Within DFT-HSE06, a single added water, H₂O or 2OH, in amorphous Ga–Zn–O (Ga:Zn = 1:1 at.) (remark: a learned potential made the glass; not checked against measurements, and a related check on crystals missed) is found to have a standard deviation over sites beside voids of the energy as two hydroxyls minus that as the intact molecule of 0.29 eV.